DFT results

scalar-relativistic r2SCAN gives an isolated system of one neutral arsenic atom and one neutral niobium atom (lowest electronic state found) an energy spacing of the two most stable electronic configurations identified at an interatomic distance of 0.3 Å of 0.71 eV, an energy spacing of the two most stable electronic configurations identified at an interatomic distance of 0.35 Å of 0.57 eV, an energy spacing of the two most stable electronic configurations identified at an interatomic distance of 0.4 Å of 0.90 eV, an energy spacing of the two most stable electronic configurations identified at an interatomic distance of 0.45 Å of 0.12 eV, an energy spacing of the two most stable electronic configurations identified at an interatomic distance of 1 Å of 0.57 eV and an energy spacing of the two most stable electronic configurations identified at an interatomic distance of 1.1 Å of 0.28 eV. r2SCAN + SOC predicts that tetragonal Ni11Hf9 (No. 87) (r2SCAN structure) has a Sharvin conductance per unit area through the (001) plane of 0.272 ×10¹⁵ S/m², a Sharvin conductance per unit area through the (100) plane of 0.276 ×10¹⁵ S/m², a Sharvin conductance per unit area through the (110) plane of 0.274 ×10¹⁵ S/m², a Sharvin conductance per unit area through the (101) plane of 0.285 ×10¹⁵ S/m² and a Sharvin conductance per unit area through the (111) plane of 0.284 ×10¹⁵ S/m². ωB97M-V//r2SCAN+rVV10 predicts that the reaction SiH2CH3* + H* → SiH2* + CH4(g) (elimination from an adsorbed fragment; the group's CH3 leaves with the other site's H) at the two atoms of one dimer (Si-SiH2CH3 and Si-H) on otherwise H-covered Si(001)-2×1 (2.36 nm² cell) (remark: not checked against measurements; may be too high, as the path was followed without spin; the path's product lies well above the lowest) has a backward barrier from the adsorbed products of 0.71 eV. transition-state theory on rev-vdW-DF2//r2SCAN+rVV10 predicts that the reaction [C4H7O2]* + HfCp(NMe2)3 → NMe2* + [C4H7O2]Hf(C5H5)(NMe2)2 (HfCp(NMe2)3 = (cyclopentadienyl)tris(dimethylamido)hafnium) at a full inhibitor layer of butanoic acid (bound by nPrCOOH + OH* → C4H7O2* + H2O; 3.4 per nm²), less one molecule per cell, on amorphous SiO2 with 4.1 OH per nm² (1.45 nm² cell, gas at 10 Pa) (remark: not checked against measurements; a higher saddle may lie on the way; an unconfirmed saddle; one patch of a glass that a learned potential made; the slab has a lower form; with estimated vibrations) has a log10[k(250 °C)/s⁻¹] for the adsorbed precursor state reacting of -8.2.